According to r2SCAN, a sheet of Sb2Se2Te (remark: doubtful) has an E_vac − E_CBM of 4.24 eV. According to LAK, a freestanding sheet of ZnSnSSe (remark: doubtful) has an E_vac − E_CBM of 4.32 eV. According to HSE06@PBE, a freestanding sheet of SnZrS4 (+1% biaxial strain in its plane) has an E_vac − E_CBM of 6.11 eV. At the TPSS level, a sheet of ZrPtS2Se2 (+3% uniaxial strain in its plane, at right angles to a shortest lattice vector) (remark: doubtful) shows an E_vac − E_CBM of 4.83 eV. At the PBE+SOC level, a sheet of ZrSe2 shows an E_vac − E_CBM of 5.12 eV. According to LAK, a freestanding sheet of Sb2Se3 (on the lattice of Sb2S3) has an E_vac − E_CBM of 3.90 eV. At the r2SCAN level, a freestanding sheet of CrOBr (-1.5% biaxial strain in its plane) shows an E_vac − E_CBM of 4.58 eV. According to LAK, a sheet of GeBiSbS4 (remark: doubtful) has an E_vac − E_CBM of 5.57 eV.